* Mn3FeAl4 (P4/mmm): GGA-PBEsol density of states within about 0.2 eV of the Fermi level 0.739 states/eV per atom, spin polarisation near the Fermi level -50.65 %, elastic constant C11 274.9 GPa, elastic constant C12 99.85 GPa, elastic constant C13 136.6 GPa, elastic constant C44 138.4 GPa
* AgSc₂In (P4/mmm, tetragonal), fixed MgSc₂In cell: GGA-PBEsol density of states within about 0.2 eV of the Fermi level 1.169 states/eV per atom, mean Fermi velocity 2.964 10⁵ m/s
* Ca3CoO6 (C2/m): GGA-PBEsol density of states within about 0.2 eV of the Fermi level 0.625 states/eV per atom, spin polarisation near the Fermi level -98.74 %, largest spin moment on one atom 1.485 μB
* CaLaCd2 (Fm-3m), on the lattice of CaLaRh2: r2SCAN meta-GGA density of states within about 0.2 eV of the Fermi level 0.530 states/eV per atom, mean Fermi velocity 5.846 10⁵ m/s, Drude plasma energy (mean over directions) 4.925 eV, resistivity times mean free path, ρλ (mean over directions) 12.75 10⁻¹⁶ Ω m²